Computed values

Within r2SCAN+U, trigonal FeGaTeO6 (P-31c, trigonal) is found to have a field gradient Vzz (Te) of 2.83 ×10²¹ V/m², a field gradient's asymmetry (Te) of 0.00, a field gradient Vzz (O) of -11.2 ×10²¹ V/m², a field gradient's asymmetry (O) of 0.84, a quadrupole coupling size (O) of 6.96 MHz and a highest NQR line (O) of 1.89 MHz. La2Ni2Ge (C2/c) was studied in r2SCAN, where its field gradient Vzz (La) equals 10.3 ×10²¹ V/m², its field gradient's asymmetry (La) equals 0.70, its quadrupole coupling size (La) equals 51.5 MHz, its highest NQR line (La) equals 10.5 MHz, its field gradient Vzz (Ni) equals 9.19 ×10²¹ V/m² and its field gradient's asymmetry (Ni) equals 0.32. tetragonal Ti2AlSn (I-4m2, tetragonal) was studied in r2SCAN, where its field gradient Vzz (Al) equals 2.42 ×10²¹ V/m², its field gradient's asymmetry (Al) equals 0.00, its quadrupole coupling size (Al) equals 8.58 MHz, its highest NQR line (Al) equals 2.57 MHz, its field gradient Vzz (Sn) equals 15.2 ×10²¹ V/m² and its field gradient's asymmetry (Sn) equals 0.00. monoclinic Ca4GeBi (C2/c, monoclinic) was studied in r2SCAN, where its field gradient Vzz (Ge) equals 12.4 ×10²¹ V/m², its field gradient's asymmetry (Ge) equals 0.22, its quadrupole coupling size (Ge) equals 58.9 MHz, its highest NQR line (Ge) equals 9.78 MHz, its field gradient Vzz (Bi) equals 19.0 ×10²¹ V/m² and its field gradient's asymmetry (Bi) equals 0.53. rhombohedral Y3Ag3TeS8 (R-3m, rhombohedral) was studied in r2SCAN, where its field gradient Vzz (Ag) equals 0.73 ×10²¹ V/m², its field gradient's asymmetry (Ag) equals 0.49, its field gradient Vzz (Y) equals 3.50 ×10²¹ V/m², its field gradient's asymmetry (Y) equals 0.09, its field gradient Vzz (Te) equals -7.37 ×10²¹ V/m² and its field gradient's asymmetry (Te) equals 0.00. Within r2SCAN+U+rVV10, monoclinic Ca2PbFeCl8 (P2/m, monoclinic) is found to have a field gradient Vzz (Fe) of 20.1 ×10²¹ V/m² and a field gradient's asymmetry (Fe) of 0.16. triclinic Sr2Co3O8 (P-1, triclinic) was studied in r2SCAN+U, where its field gradient Vzz (Sr) equals -12.2 ×10²¹ V/m², its field gradient's asymmetry (Sr) equals 0.49, its quadrupole coupling size (Sr) equals 90.3 MHz and its highest NQR line (Sr) equals 14.8 MHz. orthorhombic CsCr3O8 (Pnma, orthorhombic) was studied in r2SCAN+U, where its field gradient Vzz (Cs) equals -1.62 ×10²¹ V/m², its field gradient's asymmetry (Cs) equals 0.71, its quadrupole coupling size (Cs) equals 0.134 MHz and its highest NQR line (Cs) equals 0.027 MHz. Within r2SCAN, KGa(SeO3)2 (Pnma) is found to have a field gradient Vzz (K) of 1.52 ×10²¹ V/m², a field gradient's asymmetry (K) of 0.05, a quadrupole coupling size (K) of 2.22 MHz, a highest NQR line (K) of 1.11 MHz, a field gradient Vzz (Ga) of -1.40 ×10²¹ V/m² and a field gradient's asymmetry (Ga) of 0.37. monoclinic TlMg2InCl6 (C2/c, monoclinic) was studied in r2SCAN+rVV10, where its field gradient Vzz (In) equals 1.68 ×10²¹ V/m², its field gradient's asymmetry (In) equals 0.55, its quadrupole coupling size (In) equals 31.3 MHz and its highest NQR line (In) equals 5.08 MHz. monoclinic GeOSe (C2, monoclinic) was studied in r2SCAN+rVV10, where its field gradient Vzz (Ge) equals -4.30 ×10²¹ V/m², its field gradient's asymmetry (Ge) equals 0.10, its quadrupole coupling size (Ge) equals 20.4 MHz, its highest NQR line (Ge) equals 3.39 MHz, its field gradient Vzz (O) equals 11.8 ×10²¹ V/m² and its field gradient's asymmetry (O) equals 0.47. Within r2SCAN+rVV10, rhombohedral Li2PbGeBr6 (R3, rhombohedral) is found to have a field gradient Vzz (Pb) of -3.86 ×10²¹ V/m², a field gradient's asymmetry (Pb) of 0.00, a field gradient Vzz (Ge) of -2.30 ×10²¹ V/m², a field gradient's asymmetry (Ge) of 0.00, a quadrupole coupling size (Ge) of 10.9 MHz and a highest NQR line (Ge) of 1.82 MHz.